| Crystal | Space group | Functional | ε′(633 nm) | ε″(633 nm) |
|---|---|---|---|---|
| rhombohedral Sc3ZrRh4 | R-3m | r2SCAN | -3.5 | 12 |